CsKAgGaF6 (space group F-43m)
functional: DFT-PBE
unit cell dimension a: 8.854 angstrom